Simulation summary

BeHgGeS4 (I-4)
functional: DFT-PBEsol
electron effective mass m*: 0.19 m_0

Mg2CdZnSe3S (Cm)
functional: r2SCAN+D3(BJ)
formation enthalpy: -1.16 eV/atom

NaTaN2 (#166), under an applied pressure of 5 GPa
functional: DFT-PBEsol
computed energy band gap: 1.18 eV

TaGa (Cmcm)
functional: DFT (r2SCAN)
density of states within about 0.2 eV of the Fermi energy: 0.213 states/eV per atom
mean carrier speed at the Fermi energy: 5.210 10⁵ m/s

ZrNiSi (I4/mmm)
functional: DFT (r2SCAN)
V/N: 15.1 Å^3/atom

LiSrIrH6 (#216)
functional: DFT (r2SCAN)
static k value: 20.8

ZrS3 (P21/m), -1% uniaxial strain along [100]
functional: DFT (LDA)
strain-induced change in total energy: 0.728 meV per atom
applied uniaxial stress (σ > 0 for tension): -1.207 GPa

Li2Al2SSe3 (#5)
functional: DFT-PBEsol
formation enthalpy: -1.12 eV/atom

NiZnSn2O6 (#146)
functional: AM05
maximum site-projected spin moment: 1.554 μB

YAgS2 (P-421m)
functional: TASK
hole effective mass (harmonic mean over directions): 0.722 m_0

Sr4ZrPb3O12 (P-1), -0.8% biaxial strain in the (010) plane
functional: DFT-PBEsol
remark: without LO-TO splitting
ω_max(Γ): 679 cm⁻¹

Mg3HgS4 (#215), [001] axis strained uniaxially by -1.5%
functional: PET-OMAD-S (machine-learned potential)
V/N: 23.1 Å^3/atom